Simulation summary

According to DFT (r2SCAN), lithium technetium chloride (Li2TcCl6) in C2 has a mass per unit volume of 2.66 g/cm^3 and a cohesive energy (E_coh) of 3.39 eV atom⁻¹.